Simulation summary

pristine W(110), W atom (in F5W; bonded to 5 F, and to 2 W of the surface) of the adsorbed product of the step WF6 → WF5* + F*, surface coverage 0.88 nm⁻²
functional: RPBE ΔSCF on r²SCAN+rVV10 geometries
remark: its lab check passed, but had no case like this; the product may have lower forms; less sure for a transition metal in a compound
W 4f7/2 XPS peak position on a Fermi-referenced binding-energy scale calibrated with one measured line: 32.73 eV
tungsten 4f7/2 core-electron binding energy shift (ΔCEBE) from the same level in the substrate: 1.34 eV